With LDA, we obtain for AgSnF$_{6}$ (P-1) ((001)-plane biaxial strain: +3%) (remark: without LO-TO splitting) a highest zone-center phonon frequency of 545 cm⁻¹.
With r²SCAN, we obtain for AgIn$_{2}$AsS$_{2}$ (I-4m2) (remark: without LO-TO splitting) a highest zone-center phonon frequency of 295 cm⁻¹.
With PBEsol, we obtain for Zr2Se (P63/mmc) (+1.5% biaxial strain in the (11-20) plane) (remark: without LO-TO splitting) a highest zone-center phonon frequency of 234 cm⁻¹.
Calculations on HgZnSe$_{2}$ (Cm) (under an applied pressure of 4 GPa) with PET-MAD-S 1.6 (machine-learned potential) (remark: without LO-TO splitting) yield a highest zone-center phonon frequency of 240 cm⁻¹.
With PBEsol, we obtain for AgCd$_{2}$InSe$_{4}$ (I-42m) (remark: without LO-TO splitting) a highest zone-center phonon frequency of 203 cm⁻¹.
With GFN1-xTB (tight binding), we obtain for Mo$_{3}$S$_{3}$Se$_{2}$Te (Cm) (remark: doubtful: it relaxed to a cell whose proportions differ from the given one's by over 8%; without LO-TO splitting) a highest zone-center phonon frequency of 369 cm⁻¹.
Calculations on Al2GaB2P5 (Cm) (+3% uniaxial strain along [010]) with r²SCAN (remark: without LO-TO splitting) yield a highest zone-center phonon frequency of 691 cm⁻¹.
Calculations on Zr2VFe3 (R-3m) (at 12 GPa) with r²SCAN (remark: doubtful; without LO-TO splitting) yield a highest zone-center phonon frequency of 366 cm⁻¹.
Calculations on Nb2AsP (Pc) with r²SCAN (remark: without LO-TO splitting) yield a highest zone-center phonon frequency of 365 cm⁻¹.
Calculations on Zn$_{4}$OTe$_{3}$ (P-43m) ((001)-plane biaxial strain: -1.5%) with PET-OMAD-S (machine-learned potential) (remark: without LO-TO splitting) yield a highest zone-center phonon frequency of 355 cm⁻¹.
Calculations on Zn$_{2}$SnSe$_{4}$ (I-4) with PBEsol (remark: without LO-TO splitting) yield a highest zone-center phonon frequency of 238 cm⁻¹.
Calculations on Lu2ZnTiO6 (R-3) (on the lattice of La2ZnTiO6) with PBEsol (remark: without LO-TO splitting) yield a highest zone-center phonon frequency of 657 cm⁻¹.